At the r2SCAN level, the Σ29 (730)[001] symmetric tilt grain boundary in bcc Nb (remark: may depend on the cell's size) shows a minimum Nb-Nb internuclear distance of 2.55 Å.